single gas-phase pair of neutral Cs and La atoms, lowest-energy electronic state found
functional: scalar-relativistic r2SCAN
HOMO level at 1.4 Å separation: -2.97 eV
HOMO level at 1.5 Å separation: -3.35 eV
HOMO level at 1.6 Å separation: -3.50 eV
HOMO level at 1.8 Å separation: -2.65 eV
HOMO level at 2 Å separation: -2.68 eV
HOMO level at 2.2 Å separation: -2.68 eV

single gas-phase pair of neutral Ni and Cu atoms, lowest-energy electronic state found
functional: scalar-relativistic r2SCAN
HOMO level at 1.2 Å separation: -3.81 eV
HOMO level at 1.3 Å separation: -3.77 eV
HOMO level at 1.4 Å separation: -3.76 eV
HOMO level at 1.5 Å separation: -3.84 eV
HOMO level at 1.6 Å separation: -3.64 eV
HOMO level at 1.8 Å separation: -3.43 eV

an isolated pair of neutral Ru and Ag atoms, lowest electronic state found
functional: scalar-relativistic r2SCAN
HOMO level at 0.35 Å separation: -5.56 eV
HOMO level at 0.4 Å separation: -4.93 eV
HOMO level at 0.45 Å separation: -4.82 eV
HOMO level at 0.5 Å separation: -4.74 eV
HOMO level at 0.6 Å separation: -4.60 eV
HOMO level at 0.7 Å separation: -4.46 eV

an isolated pair of neutral Fe and Ru atoms, lowest electronic state found
functional: scalar-relativistic r2SCAN
HOMO level at 0.25 Å separation: -2.06 eV
HOMO level at 0.3 Å separation: -4.41 eV
HOMO level at 0.35 Å separation: -3.98 eV
HOMO level at 0.4 Å separation: -3.80 eV
HOMO level at 0.45 Å separation: -4.16 eV
HOMO level at 0.5 Å separation: -4.18 eV

single gas-phase pair of neutral P and Sb atoms, lowest-energy electronic state found
functional: scalar-relativistic r2SCAN
remark: the basis may hold a barely bound electron too tightly
HOMO level at 0.4 Å separation: -0.47 eV

single gas-phase pair of neutral Ne and Ag atoms, lowest-energy electronic state found
functional: scalar-relativistic r2SCAN
HOMO level at 0.2 Å separation: -5.08 eV
HOMO level at 0.25 Å separation: -4.97 eV
HOMO level at 0.3 Å separation: -4.86 eV
HOMO level at 0.35 Å separation: -4.71 eV
HOMO level at 0.4 Å separation: -3.73 eV
HOMO level at 0.45 Å separation: -4.13 eV

single gas-phase pair of neutral Mo and Ir atoms, lowest-energy electronic state found
functional: scalar-relativistic r2SCAN
HOMO level at 0.8 Å separation: -3.34 eV
HOMO level at 0.9 Å separation: -3.38 eV
HOMO level at 1 Å separation: -3.86 eV
HOMO level at 1.1 Å separation: -4.11 eV
HOMO level at 1.2 Å separation: -3.50 eV
HOMO level at 1.3 Å separation: -3.69 eV

single gas-phase pair of neutral Al and Mn atoms, lowest-energy electronic state found
functional: scalar-relativistic r2SCAN
HOMO level at 1.6 Å separation: -4.28 eV
HOMO level at 1.8 Å separation: -4.47 eV
HOMO level at 2 Å separation: -4.11 eV
HOMO level at 2.2 Å separation: -3.87 eV

single gas-phase pair of neutral Na and Fe atoms, lowest-energy electronic state found
functional: scalar-relativistic r2SCAN
HOMO level at 0.45 Å separation: -5.78 eV
HOMO level at 0.5 Å separation: -6.05 eV
HOMO level at 0.6 Å separation: -6.08 eV
HOMO level at 0.7 Å separation: -5.53 eV
HOMO level at 0.8 Å separation: -4.39 eV
HOMO level at 0.9 Å separation: -3.43 eV

single gas-phase pair of neutral Xe and Ba atoms, lowest-energy electronic state found
functional: scalar-relativistic r2SCAN
HOMO level at 2.4 Å separation: -2.76 eV
HOMO level at 2.6 Å separation: -2.76 eV
HOMO level at 2.8 Å separation: -2.77 eV
HOMO level at 3 Å separation: -2.80 eV
HOMO level at 3.25 Å separation: -2.85 eV
HOMO level at 3.5 Å separation: -2.92 eV

single gas-phase pair of neutral Br and Cd atoms, lowest-energy electronic state found
functional: scalar-relativistic r2SCAN
HOMO level at 2.2 Å separation: -5.46 eV
HOMO level at 2.4 Å separation: -5.76 eV

single gas-phase pair of neutral Cr and Xe atoms, lowest-energy electronic state found
functional: scalar-relativistic r2SCAN
HOMO level at 0.3 Å separation: -6.19 eV
HOMO level at 0.35 Å separation: -5.08 eV
HOMO level at 0.4 Å separation: -5.46 eV
HOMO level at 0.45 Å separation: -5.09 eV
HOMO level at 0.5 Å separation: -4.00 eV
HOMO level at 0.6 Å separation: -4.08 eV